DFT results

* Nb4Si3GeS4 (I-42m, tetragonal), lattice fixed to that of Nb4Si3GeSe4: rVV10 density of states within about 0.4 eV of the Fermi energy 0.448 states/eV per atom
* In4NSb3 (Pmm2, orthorhombic): LDA density of states within about 0.4 eV of the Fermi energy 0.205 states/eV per atom
* TiTe2 (Fd-3m, cubic): SCAN density of states within about 0.4 eV of the Fermi energy 0.442 states/eV per atom
* In2B5Sb7 (R3m, rhombohedral): MGGAC density of states within about 0.4 eV of the Fermi energy 0.194 states/eV per atom
* paramontroseite VO2 (Pnma, orthorhombic): LDA density of states within about 0.4 eV of the Fermi energy 0.536 states/eV per atom, electron spin polarization in an energy window around EF 84.06 %, maximum spin magnetic moment on a single atom 1.119 μB
* Al2Co3RhNi2 (Fmmm, orthorhombic): PBEsol density of states within about 0.4 eV of the Fermi energy 1.238 states/eV per atom, electron spin polarization in an energy window around EF -52.15 %, G_VRH 71.94 GPa, VRH Young's modulus 192.5 GPa, maximum zone-centre phonon frequency ω_max of the modelled cell 371.8 cm-1, maximum spin magnetic moment on a single atom 1.422 μB
* V9Ti2Re (Cmmm, orthorhombic), (010) plane strained biaxially by +1%: r2SCAN density of states within about 0.4 eV of the Fermi energy 1.425 states/eV per atom, E_strained − E_unstrained 1.971 meV atom⁻¹, average in-plane stress (tensile positive) 1.914 GPa
* Hf2Ta3MoC6 (P-3m1, trigonal): HISS+SOC density of states within about 0.4 eV of the Fermi energy 0.250 states/eV per atom
* TaNb2Mo2Rh (I4mm, tetragonal), external pressure of 12 GPa: r2SCAN+SOC density of states within about 0.4 eV of the Fermi energy 0.617 states/eV per atom
* Nb2SO3 (Pm, monoclinic): TM density of states within about 0.4 eV of the Fermi energy 0.464 states/eV per atom
* Cd3HgSb4As4 (R3m, rhombohedral), (0001) plane strained biaxially by +4.5%: AM05 density of states within about 0.4 eV of the Fermi energy 0.401 states/eV per atom, average in-plane stress (tensile positive) 2.796 GPa
* CaPtIn2 (Cmcm): optB88-vdW density of states within about 0.4 eV of the Fermi energy 0.408 states/eV per atom
* Pt4S3Se5 (P3m1, trigonal), (0001) plane strained biaxially by +3%: r2SCAN density of states within about 0.4 eV of the Fermi energy 0.232 states/eV per atom
* Ba4Zn3AgGe4 (I-42m, tetragonal): optB88-vdW density of states within about 0.4 eV of the Fermi energy 0.358 states/eV per atom
* Co3RhSi8 (Pm-3m, cubic): MS-B86bl density of states within about 0.4 eV of the Fermi energy 0.316 states/eV per atom, ΔH_mix relative to CoSi2 (Fm-3m) and RhSi2 (Fm-3m) 6.218 meV atom⁻¹
* Ge2Te3 (P-31m, trigonal): LDA density of states within about 0.4 eV of the Fermi energy 0.395 states/eV per atom